Computed values

Ca3IrSn3 intermetallic (P-1), neutral Ca interstitial, calculated in a cell of 28 atoms by r2SCAN meta-GGA -> largest displacement magnitude among host-lattice atoms 0.521 angstrom
CdHg2ZnTe4 (P1), neutral Te interstitial, 32-atom cell by r2SCAN meta-GGA -> largest displacement magnitude among host-lattice atoms 1.383 angstrom
Pb3Cd3S5Se (P1), neutral Se interstitial, 24-atom cell by r2SCAN meta-GGA -> largest displacement magnitude among host-lattice atoms 2.192 angstrom
In3PAs2 (P-3m1), neutral As interstitial, calculated in a cell of 24 atoms by DFT (PBEsol) -> largest displacement magnitude among host-lattice atoms 2.431 angstrom
cadmium mercury zinc telluride (CdHgZn6Te8) (Cm), neutral Zn interstitial, calculated in a cell of 32 atoms by r2SCAN meta-GGA -> largest displacement magnitude among host-lattice atoms 2.714 angstrom
RuBaSbO6 (P312), neutral Ba interstitial, calculated in a cell of 27 atoms by r2SCAN meta-GGA -> largest displacement magnitude among host-lattice atoms 0.464 angstrom
CoPtPdNi (I-4m2), neutral C interstitial, 32-atom cell by DFT (PBEsol) -> largest displacement magnitude among host-lattice atoms 0.250 angstrom
β-KSiH3, neutral H interstitial, calculated in a cell of 40 atoms by HSE06 hybrid DFT -> largest displacement magnitude among host-lattice atoms 0.271 angstrom